Q: What does RPBE on r²SCAN geometries give for K impurity in NiSi2 (space group Fm-3m) (rich limits set by the pure elements or spontaneous vacancies, ignoring other compounds) (remark: the same calculation in r2SCAN missed its lab check)?
A: The equilibrium E_a for Si-vacancy-assisted diffusion from the ground-state site, Ni-rich is 0.45 eV and the activation energy for Si-vacancy-mediated diffusion at equilibrium under Si-rich conditions, referenced to the most stable site is 0.92 eV.

Q: What does RPBE on r²SCAN geometries give for K impurity in NbSi2 (space group P6222) (rich limits set by the pure elements or spontaneous vacancies, ignoring other compounds) (remark: the same calculation in r2SCAN missed its lab check)?
A: The equilibrium E_a for Si-vacancy-assisted diffusion from the ground-state site, Nb-rich is 1.74 eV and the activation energy for Si-vacancy-mediated diffusion at equilibrium under Si-rich conditions, referenced to the most stable site is 3.39 eV.

Q: What does DFT-r2SCAN give for dissolved Y in RuSi (space group Pm-3m) (rich limits set by the pure elements or spontaneous vacancies, ignoring other compounds) (remark: this method missed its lab check)?
A: The equilibrium E_a for Si-vacancy-assisted diffusion from the ground-state site, Ru-rich is 2.66 eV and the activation energy for Si-vacancy-mediated diffusion at equilibrium under Si-rich conditions, referenced to the most stable site is 2.93 eV.

Task: estimate the PBEsol on r²SCAN geometries result for Ir impurity in RhSi (space group Pnma) (rich limits set by the pure elements or spontaneous vacancies, ignoring other compounds) (remark: the same calculation in r2SCAN missed its lab check; may not be converged with the cell's size; this route is in doubt).
Answer: equilibrium E_a for Si-vacancy-assisted diffusion from the ground-state site, Rh-rich 3.64 eV and activation energy for Si-vacancy-mediated diffusion at equilibrium under Si-rich conditions, referenced to the most stable site 8.95 eV

Task: estimate the optB86b-vdW on r²SCAN geometries result for Ir impurity in NiSi (space group Pnma) (rich limits set by the pure elements or spontaneous vacancies, ignoring other compounds) (remark: the same calculation in r2SCAN missed its lab check; this route is in doubt).
Answer: equilibrium E_a for Si-vacancy-assisted diffusion from the ground-state site, Ni-rich 2.80 eV and activation energy for Si-vacancy-mediated diffusion at equilibrium under Si-rich conditions, referenced to the most stable site 5.74 eV